Relaxed structures from a DFT study of interstitial Cu at the threading edge (a-type) dislocation in GaN (P63mc)

They can include metastable forms and reference structures, such as a clean host or a free molecule. Learned potentials proposed many of the starting structures, and made any amorphous part.

The defect in the dipole's cell (CuGa340N340, charge -3), relaxed in r2SCAN:
681
Lattice="27.1075 0 -0.0001 1.6682 27.6389 -0.0003 0 0 10.3674" pbc="T T T"
Ga 19.417 0.134 0.001
Ga 16.045 0.321 0.006
Ga 26.149 0.309 0.002
Ga 2.432 0.485 0.005
Ga 5.818 0.641 0.006
Ga 12.63 0.572 0.006
Ga 9.216 0.774 0.007
Ga 17.825 2.932 0.002
Ga 21.107 2.865 0.001
Ga 24.391 2.907 0.001
Ga 0.622 3.051 0.002
Ga 14.484 3.107 0.006
Ga 11.057 3.359 0.015
Ga 7.418 3.467 0.003
Ga 19.548 5.644 0.002
Ga 22.743 5.624 0.002
Ga 16.352 5.748 0.001
Ga 25.957 5.688 0.002
Ga 13.163 5.945 0.004
Ga 21.185 8.406 0.003
Ga 24.286 8.419 0.004
Ga 18.103 8.48 0.003
Ga 27.378 8.52 0.006
Ga 15.067 8.642 0.004
Ga 3.321 8.701 0.007
Ga 12.127 8.936 0.004
Ga 19.683 11.239 -0.001
Ga 22.727 11.192 0
Ga 25.774 11.258 0.004
Ga 1.685 11.427 0.005
Ga 16.675 11.395 0
Ga 13.708 11.63 0.002
Ga 4.659 11.678 0.003
Ga 10.724 11.847 0.002
Ga 7.663 11.865 0.001
Ga 27.238 14.154 0.001
Ga 3.113 14.393 0.004
Ga 6.131 14.575 0.006
Ga 9.193 14.631 0.005
Ga 12.247 14.558 0.003
Ga 1.55 17.116 0
Ga 4.581 17.298 0.007
Ga 7.651 17.392 0.008
Ga 10.731 17.39 0.006
Ga 2.96 20.007 0.004
Ga 6.069 20.129 0.007
Ga 12.312 20.138 0.003
Ga 9.194 20.174 0.007
Ga 20.601 22.151 0.001
Ga 4.364 22.804 0.003
Ga 7.595 22.907 0.005
Ga 10.81 22.921 0.004
Ga 19.298 25.136 -0.001
Ga 26.243 25.212 -0.001
Ga 2.534 25.402 0.002
Ga 15.87 25.442 0.001
Ga 5.882 25.547 0.005
Ga 12.514 25.626 0.003
Ga 9.215 25.656 0.005
Ga 10.186 6.426 0.109
N 21.186 8.409 1.95
N 18.1 8.488 1.949
N 3.325 8.717 1.949
N 15.058 8.656 1.948
N 12.106 8.941 1.932
N 6.239 9.023 1.917
N 9.191 9.219 1.898
N 19.688 11.241 1.938
N 22.73 11.192 1.939
N 25.774 11.26 1.942
N 1.679 11.44 1.946
N 16.681 11.405 1.941
N 13.713 11.643 1.939
N 4.642 11.701 1.939
N 7.656 11.888 1.932
N 10.735 11.867 1.931
N 21.214 13.979 1.921
N 24.239 13.986 1.926
N 18.222 14.147 1.928
N 27.235 14.162 1.937
N 3.102 14.41 1.943
N 15.25 14.377 1.936
N 6.121 14.591 1.943
N 9.192 14.643 1.942
N 12.254 14.572 1.94
N 22.726 16.683 1.884
N 19.753 16.861 1.895
N 25.698 16.86 1.92
N 1.554 17.132 1.94
N 16.789 17.118 1.925
N 4.579 17.311 1.946
N 13.784 17.305 1.939
N 7.648 17.401 1.948
N 10.728 17.399 1.946
N 24.142 19.506 1.858
N 21.329 19.56 1.909
N 18.394 19.844 1.89
N 27.044 19.847 1.929
N 2.976 20.018 1.944
N 15.375 20.035 1.932
N 12.299 20.145 1.947
N 20.421 22.46 1.943
N 25.031 22.465 1.912
N 17.2 22.682 1.925
N 28.262 22.658 1.944
N 19.423 0.131 1.972
N 22.762 0.121 1.968
N 16.022 0.326 1.97
N 26.16 0.287 1.964
N 2.439 0.459 1.966
N 5.822 0.616 1.971
N 12.616 0.553 1.971
N 9.209 0.759 1.981
N 17.821 2.927 1.968
N 21.109 2.861 1.965
N 24.396 2.896 1.965
N 0.63 3.032 1.965
N 14.468 3.101 1.971
N 3.999 3.204 1.969
N 11.045 3.339 1.983
N 7.432 3.414 1.973
N 19.544 5.644 1.96
N 22.745 5.622 1.959
N 25.963 5.683 1.961
N 2.1 5.829 1.962
N 16.339 5.75 1.961
N 13.119 5.945 1.964
N 5.357 6.044 1.952
N 9.973 6.343 1.952
N 24.288 8.421 1.951
N 27.382 8.527 1.952
N 6.072 20.134 1.951
N 9.19 20.179 1.952
N 4.371 22.797 1.954
N 13.998 22.845 1.95
N 7.593 22.901 1.958
N 10.799 22.919 1.957
N 22.771 24.946 1.973
N 19.235 25.202 1.961
N 26.268 25.189 1.962
N 2.549 25.379 1.96
N 15.838 25.434 1.961
N 5.887 25.529 1.963
N 9.206 25.644 1.968
N 12.499 25.616 1.966
Ga 19.453 1.975 2.596
Ga 22.75 1.968 2.594
Ga 16.108 2.148 2.599
Ga 26.094 2.114 2.597
Ga 2.349 2.282 2.601
Ga 5.734 2.433 2.613
Ga 12.711 2.38 2.603
Ga 9.238 2.628 2.613
Ga 21.136 4.702 2.596
Ga 24.364 4.736 2.597
Ga 17.914 4.766 2.596
Ga 0.513 4.861 2.6
Ga 14.666 4.93 2.593
Ga 3.772 5.026 2.607
Ga 11.354 5.175 2.587
Ga 19.618 7.485 2.597
Ga 22.738 7.463 2.597
Ga 25.865 7.522 2.6
Ga 16.522 7.59 2.598
Ga 1.865 7.657 2.604
Ga 4.909 7.846 2.612
Ga 13.47 7.773 2.597
Ga 10.537 8.059 2.581
Ga 21.195 10.248 2.593
Ga 18.14 10.33 2.594
Ga 24.267 10.259 2.595
Ga 27.328 10.364 2.599
Ga 15.126 10.503 2.595
Ga 3.241 10.553 2.601
Ga 6.199 10.846 2.602
Ga 12.157 10.757 2.595
Ga 9.197 10.994 2.598
Ga 22.724 13.024 2.585
Ga 19.678 13.079 2.585
Ga 25.774 13.091 2.592
Ga 1.678 13.277 2.597
Ga 16.68 13.252 2.588
Ga 4.658 13.526 2.6
Ga 13.705 13.478 2.593
Ga 7.669 13.691 2.6
Ga 10.712 13.674 2.6
Ga 21.193 15.809 2.568
Ga 24.236 15.806 2.579
Ga 18.218 15.995 2.576
Ga 27.24 15.993 2.59
Ga 3.109 16.244 2.596
Ga 15.248 16.222 2.587
Ga 6.133 16.412 2.6
Ga 12.242 16.398 2.596
Ga 9.191 16.463 2.6
Ga 22.681 18.477 2.551
Ga 19.799 18.704 2.552
Ga 25.662 18.674 2.578
Ga 1.497 18.968 2.592
Ga 16.856 18.97 2.573
Ga 4.549 19.141 2.597
Ga 13.824 19.141 2.591
Ga 7.643 19.23 2.599
Ga 10.744 19.23 2.597
Ga 23.809 21.187 2.64
Ga 18.748 21.657 2.559
Ga 26.728 21.656 2.584
Ga 2.798 21.838 2.59
Ga 15.577 21.861 2.581
Ga 6.006 21.963 2.594
Ga 9.203 22.011 2.595
Ga 12.391 21.977 2.591
Ga 20.885 24.159 2.605
Ga 24.585 24.239 2.587
Ga 17.488 24.472 2.584
Ga 28.011 24.464 2.588
Ga 4.251 24.618 2.593
Ga 7.571 24.734 2.595
Ga 14.138 24.67 2.589
Ga 10.851 24.753 2.594
Ga 22.748 26.817 2.591
Ga 19.345 27.004 2.598
Ga 26.163 27.01 2.591
Ga 2.45 27.197 2.596
Ga 15.944 27.25 2.597
Ga 5.828 27.353 2.6
Ga 9.213 27.487 2.599
Ga 12.549 27.457 2.597
Ga 6.888 5.104 2.712
Ga 7.777 8.352 2.731
Cu 21.338 21.15 3.135
N 14.681 4.937 4.55
N 6.99 5.195 4.54
N 11.407 5.17 4.546
N 19.62 7.477 4.543
N 22.74 7.457 4.543
N 25.865 7.517 4.544
N 1.858 7.647 4.543
N 16.527 7.576 4.541
N 4.889 7.822 4.537
N 13.485 7.757 4.537
N 7.785 8.086 4.53
N 10.576 8.088 4.498
N 21.193 10.227 4.535
N 24.274 10.241 4.536
N 18.129 10.305 4.535
N 27.339 10.345 4.539
N 3.254 10.531 4.539
N 15.111 10.475 4.536
N 12.147 10.743 4.527
N 6.213 10.803 4.528
N 9.191 10.96 4.514
N 19.664 13.044 4.522
N 22.728 12.995 4.522
N 25.79 13.066 4.529
N 16.655 13.215 4.528
N 1.7 13.251 4.535
N 4.676 13.5 4.535
N 13.681 13.45 4.531
N 7.674 13.668 4.53
N 10.699 13.65 4.529
N 21.184 15.763 4.498
N 24.249 15.778 4.508
N 18.188 15.945 4.512
N 27.264 15.964 4.525
N 3.128 16.22 4.536
N 15.219 16.186 4.526
N 6.143 16.393 4.538
N 9.187 16.446 4.537
N 12.223 16.375 4.534
N 22.691 18.453 4.461
N 19.742 18.634 4.475
N 25.681 18.646 4.5
N 1.51 18.946 4.533
N 16.808 18.925 4.511
N 4.557 19.127 4.541
N 13.799 19.12 4.534
N 7.643 19.219 4.544
N 10.733 19.217 4.542
N 23.785 21.248 4.477
N 18.665 21.627 4.504
N 26.753 21.662 4.536
N 2.813 21.84 4.545
N 15.541 21.86 4.536
N 6.01 21.966 4.55
N 9.199 22.013 4.55
N 12.375 21.977 4.546
N 19.452 2.009 4.56
N 22.759 2 4.558
N 26.098 2.146 4.555
N 16.108 2.181 4.561
N 2.349 2.314 4.559
N 12.708 2.419 4.568
N 5.738 2.465 4.572
N 9.227 2.669 4.585
N 21.139 4.714 4.552
N 17.917 4.778 4.552
N 24.367 4.75 4.552
N 0.51 4.878 4.552
N 3.77 5.046 4.556
N 20.946 24.247 4.559
N 24.601 24.291 4.552
N 17.483 24.513 4.551
N 28.018 24.494 4.551
N 4.254 24.64 4.554
N 14.127 24.696 4.554
N 7.571 24.753 4.558
N 10.846 24.769 4.556
N 22.759 26.875 4.565
N 19.347 27.045 4.563
N 26.173 27.056 4.555
N 2.455 27.234 4.556
N 15.936 27.294 4.561
N 5.829 27.382 4.561
N 9.211 27.514 4.567
N 12.539 27.491 4.566
Ga 24.081 19.521 5.143
Ga 21.294 19.688 5.111
Ga 19.415 0.138 5.183
Ga 22.752 0.136 5.183
Ga 16.04 0.329 5.191
Ga 26.15 0.31 5.186
Ga 2.432 0.486 5.189
Ga 5.818 0.641 5.19
Ga 12.629 0.572 5.191
Ga 9.215 0.775 5.191
Ga 17.824 2.934 5.186
Ga 21.107 2.867 5.185
Ga 24.393 2.909 5.185
Ga 0.623 3.051 5.186
Ga 14.482 3.11 5.189
Ga 3.995 3.227 5.182
Ga 11.057 3.359 5.199
Ga 7.418 3.467 5.187
Ga 19.547 5.644 5.186
Ga 22.744 5.624 5.186
Ga 16.352 5.749 5.185
Ga 25.957 5.688 5.186
Ga 2.092 5.83 5.183
Ga 13.161 5.946 5.188
Ga 5.38 6.035 5.165
Ga 21.185 8.404 5.187
Ga 24.286 8.418 5.188
Ga 18.102 8.479 5.187
Ga 27.379 8.519 5.19
Ga 15.066 8.642 5.188
Ga 3.321 8.7 5.191
Ga 12.126 8.936 5.188
Ga 6.275 8.969 5.176
Ga 9.158 9.168 5.17
Ga 19.682 11.236 5.183
Ga 22.728 11.188 5.184
Ga 25.776 11.254 5.188
Ga 1.686 11.426 5.189
Ga 16.674 11.392 5.184
Ga 13.707 11.629 5.185
Ga 4.659 11.678 5.187
Ga 10.723 11.847 5.186
Ga 7.663 11.865 5.185
Ga 21.206 13.982 5.173
Ga 24.234 13.989 5.18
Ga 18.214 14.142 5.176
Ga 27.24 14.151 5.184
Ga 3.113 14.393 5.188
Ga 15.243 14.363 5.18
Ga 6.131 14.575 5.19
Ga 9.193 14.631 5.189
Ga 12.247 14.558 5.187
Ga 22.698 16.72 5.169
Ga 19.753 16.877 5.17
Ga 25.686 16.855 5.171
Ga 1.551 17.116 5.183
Ga 16.795 17.105 5.168
Ga 4.582 17.298 5.19
Ga 13.787 17.292 5.183
Ga 7.651 17.392 5.192
Ga 10.731 17.39 5.189
Ga 18.418 19.821 5.152
Ga 27.01 19.832 5.173
Ga 2.962 20.008 5.188
Ga 15.395 20.024 5.176
Ga 6.07 20.129 5.191
Ga 12.31 20.138 5.188
Ga 9.194 20.174 5.191
Ga 20.564 22.248 5.154
Ga 24.997 22.46 5.158
Ga 17.241 22.667 5.186
Ga 28.25 22.662 5.179
Ga 4.366 22.805 5.187
Ga 14.017 22.845 5.184
Ga 7.596 22.907 5.189
Ga 10.809 22.921 5.188
Ga 22.722 24.965 5.185
Ga 19.291 25.164 5.207
Ga 26.243 25.214 5.181
Ga 2.535 25.403 5.186
Ga 15.869 25.442 5.185
Ga 5.883 25.547 5.189
Ga 12.513 25.627 5.187
Ga 9.215 25.657 5.189
Ga 10.184 6.426 5.293
N 21.343 19.584 7.002
N 20.403 22.48 7.023
N 26.16 0.286 7.148
N 2.438 0.459 7.15
N 21.11 2.862 7.149
N 24.396 2.896 7.149
N 0.63 3.032 7.149
N 19.544 5.645 7.144
N 22.745 5.622 7.143
N 25.963 5.683 7.145
N 2.099 5.829 7.145
N 16.339 5.751 7.145
N 13.118 5.946 7.148
N 5.357 6.044 7.136
N 9.972 6.343 7.136
N 21.186 8.409 7.134
N 24.288 8.422 7.135
N 18.1 8.488 7.133
N 27.382 8.527 7.136
N 3.325 8.716 7.133
N 15.058 8.657 7.132
N 12.106 8.941 7.116
N 6.239 9.023 7.101
N 9.191 9.219 7.081
N 19.688 11.242 7.122
N 22.731 11.192 7.123
N 25.774 11.26 7.127
N 1.679 11.44 7.129
N 16.681 11.406 7.125
N 13.713 11.643 7.123
N 4.642 11.701 7.123
N 7.656 11.888 7.116
N 10.735 11.867 7.115
N 21.215 13.98 7.104
N 24.24 13.987 7.111
N 18.223 14.15 7.114
N 27.235 14.162 7.121
N 3.102 14.41 7.127
N 15.25 14.377 7.12
N 6.121 14.591 7.127
N 9.192 14.643 7.126
N 12.254 14.572 7.123
N 22.729 16.688 7.085
N 19.755 16.873 7.096
N 25.7 16.861 7.101
N 1.554 17.132 7.123
N 16.789 17.12 7.107
N 4.579 17.311 7.13
N 13.783 17.304 7.123
N 7.648 17.401 7.132
N 10.728 17.399 7.13
N 24.141 19.507 7.052
N 18.4 19.849 7.084
N 27.042 19.845 7.112
N 2.975 20.017 7.128
N 15.378 20.032 7.116
N 6.072 20.134 7.135
N 12.3 20.145 7.131
N 9.19 20.178 7.136
N 25.004 22.457 7.107
N 17.217 22.671 7.127
N 28.253 22.655 7.13
N 4.368 22.796 7.138
N 14.002 22.843 7.136
N 7.592 22.9 7.142
N 10.8 22.918 7.142
N 26.267 25.186 7.145
N 2.548 25.378 7.144
N 15.839 25.432 7.145
N 5.886 25.528 7.147
N 19.424 0.133 7.154
N 22.762 0.121 7.154
N 16.02 0.331 7.155
N 5.821 0.616 7.155
N 12.616 0.553 7.155
N 9.209 0.759 7.165
N 17.821 2.928 7.152
N 14.467 3.103 7.155
N 3.999 3.204 7.153
N 11.045 3.339 7.167
N 7.432 3.414 7.156
N 22.775 24.946 7.161
N 19.235 25.212 7.163
N 9.206 25.643 7.152
N 12.499 25.615 7.15
Ga 22.645 18.51 7.721
Ga 19.85 18.762 7.724
Ga 18.849 21.656 7.726
Ga 19.454 1.976 7.779
Ga 22.75 1.967 7.778
Ga 26.093 2.113 7.78
Ga 16.107 2.15 7.783
Ga 2.349 2.282 7.784
Ga 5.733 2.433 7.797
Ga 12.711 2.38 7.787
Ga 9.238 2.628 7.796
Ga 21.136 4.702 7.78
Ga 24.364 4.736 7.781
Ga 17.914 4.766 7.78
Ga 0.513 4.861 7.783
Ga 14.666 4.931 7.777
Ga 3.772 5.025 7.791
Ga 11.354 5.175 7.77
Ga 19.618 7.486 7.781
Ga 22.738 7.463 7.781
Ga 25.865 7.522 7.784
Ga 16.522 7.59 7.782
Ga 1.865 7.657 7.788
Ga 4.909 7.846 7.796
Ga 13.47 7.774 7.781
Ga 10.537 8.059 7.765
Ga 21.195 10.248 7.777
Ga 18.14 10.331 7.778
Ga 24.267 10.259 7.779
Ga 27.328 10.364 7.783
Ga 15.126 10.503 7.778
Ga 3.241 10.553 7.785
Ga 6.199 10.846 7.786
Ga 12.157 10.757 7.779
Ga 9.197 10.994 7.782
Ga 22.723 13.026 7.769
Ga 19.678 13.081 7.769
Ga 25.774 13.092 7.777
Ga 1.678 13.278 7.78
Ga 16.681 13.254 7.772
Ga 4.658 13.526 7.784
Ga 13.705 13.479 7.777
Ga 7.669 13.691 7.784
Ga 10.712 13.674 7.783
Ga 21.192 15.812 7.753
Ga 24.237 15.81 7.766
Ga 18.221 16.004 7.761
Ga 27.24 15.994 7.773
Ga 3.109 16.244 7.78
Ga 15.25 16.224 7.77
Ga 6.133 16.412 7.784
Ga 12.242 16.398 7.78
Ga 9.191 16.464 7.784
Ga 25.658 18.673 7.764
Ga 1.495 18.969 7.775
Ga 16.867 18.972 7.756
Ga 4.548 19.141 7.781
Ga 13.827 19.141 7.774
Ga 7.643 19.23 7.782
Ga 10.745 19.23 7.781
Ga 23.755 21.176 7.822
Ga 26.713 21.652 7.766
Ga 2.793 21.838 7.773
Ga 15.592 21.859 7.764
Ga 6.004 21.963 7.778
Ga 9.204 22.011 7.779
Ga 12.394 21.977 7.775
Ga 20.898 24.097 7.775
Ga 24.582 24.239 7.771
Ga 17.496 24.464 7.764
Ga 28.009 24.462 7.772
Ga 4.251 24.617 7.777
Ga 7.57 24.734 7.779
Ga 14.141 24.668 7.772
Ga 10.851 24.752 7.777
Ga 22.744 26.815 7.775
Ga 19.346 27.008 7.785
Ga 26.162 27.008 7.775
Ga 2.45 27.196 7.779
Ga 15.946 27.248 7.78
Ga 5.827 27.353 7.784
Ga 9.213 27.487 7.783
Ga 12.55 27.457 7.78
Ga 6.888 5.104 7.896
Ga 7.777 8.352 7.915
N 22.64 18.516 9.65
N 19.452 2.004 9.744
N 22.756 1.995 9.742
N 26.098 2.145 9.739
N 16.111 2.174 9.746
N 2.349 2.313 9.742
N 21.139 4.713 9.736
N 24.366 4.749 9.736
N 17.917 4.777 9.736
N 0.509 4.877 9.736
N 14.682 4.935 9.734
N 3.769 5.046 9.74
N 6.989 5.195 9.724
N 11.408 5.169 9.729
N 19.62 7.477 9.727
N 22.74 7.457 9.727
N 25.865 7.517 9.728
N 1.857 7.648 9.726
N 16.528 7.577 9.725
N 4.889 7.823 9.721
N 13.486 7.756 9.721
N 7.784 8.086 9.714
N 10.576 8.088 9.682
N 21.193 10.229 9.718
N 24.273 10.243 9.72
N 18.13 10.307 9.719
N 27.337 10.347 9.723
N 3.253 10.532 9.723
N 15.112 10.476 9.72
N 12.148 10.743 9.711
N 6.213 10.803 9.712
N 9.191 10.96 9.698
N 19.666 13.049 9.706
N 22.727 13 9.706
N 25.785 13.074 9.713
N 16.658 13.219 9.712
N 1.698 13.253 9.719
N 4.675 13.5 9.719
N 13.683 13.451 9.715
N 7.674 13.668 9.714
N 10.699 13.65 9.713
N 21.185 15.772 9.681
N 24.239 15.797 9.694
N 18.194 15.957 9.697
N 27.259 15.968 9.709
N 3.127 16.22 9.72
N 15.221 16.188 9.71
N 6.142 16.393 9.722
N 9.187 16.446 9.721
N 12.224 16.375 9.718
N 19.782 18.678 9.66
N 25.668 18.653 9.685
N 1.506 18.946 9.716
N 16.817 18.929 9.695
N 4.555 19.127 9.725
N 13.802 19.12 9.717
N 7.642 19.219 9.727
N 10.734 19.217 9.725
N 23.729 21.273 9.652
N 18.704 21.647 9.682
N 26.745 21.659 9.718
N 2.809 21.84 9.728
N 15.547 21.858 9.72
N 6.009 21.966 9.733
N 9.199 22.012 9.734
N 12.377 21.977 9.73
N 24.603 24.29 9.737
N 17.482 24.515 9.732
N 28.016 24.492 9.735
N 4.253 24.639 9.738
N 14.129 24.696 9.738
N 7.571 24.752 9.741
N 10.846 24.769 9.74
N 22.751 26.857 9.749
N 26.171 27.054 9.738
N 2.454 27.233 9.739
N 15.938 27.292 9.744
N 5.828 27.382 9.744
N 12.54 27.49 9.75
N 12.709 2.418 9.752
N 5.738 2.465 9.755
N 9.227 2.669 9.769
N 20.955 24.142 9.751
N 19.357 27.028 9.751
N 9.211 27.514 9.75
Ga 5.38 6.035 10.349
Ga 22.687 16.758 10.333
Ga 19.761 16.904 10.329
Ga 24.071 19.545 10.313
Ga 18.428 19.835 10.317
Ga 21.287 19.801 10.331
Ga 24.984 22.451 10.327
Ga 17.251 22.667 10.339
Ga 22.748 0.129 10.365
Ga 3.995 3.227 10.366
Ga 2.091 5.83 10.366
Ga 6.274 8.969 10.359
Ga 9.159 9.168 10.354
Ga 21.207 13.992 10.357
Ga 24.229 14.002 10.362
Ga 18.218 14.15 10.358
Ga 15.244 14.365 10.364
Ga 25.683 16.862 10.358
Ga 16.796 17.109 10.352
Ga 13.788 17.292 10.366
Ga 27.006 19.831 10.357
Ga 15.399 20.023 10.359
Ga 28.244 22.66 10.361
Ga 14.021 22.844 10.365
Ga 22.723 24.939 10.364
